DFT results

compound & space group & system & theory & elastic strain energy [meV per atom] & avg. in-plane stress (+ = tension) [GPa] \\
\hline
C6Cl2N2S4 & P21/c & (001)-plane biaxial strain: +1.2% & rVV10 & 0.352 & 0.299 \\